Calculated properties

When La10S19 (1 0 1) (space group #86) (top layer S (out of LaS), then a half layer of S, La (out of LaS) and LaS, from the bulk band edges) is calculated with r2SCAN, the electron affinity is 3.94 eV. When interstitial Ta in LiTa3O8 (space group C2/c) is calculated with HSE06 (remark: further charges may be stable), the transition level above valence band (+5/+4) is 3.80 eV, the transition level below conduction band (+5/+4) is 1.18 eV, the transition level above valence band (+4/+3) is 3.82 eV, the transition level below conduction band (+4/+3) is 1.17 eV, the transition level above valence band (+3/+2) is 4.22 eV and the transition level below conduction band (+3/+2) is 0.76 eV.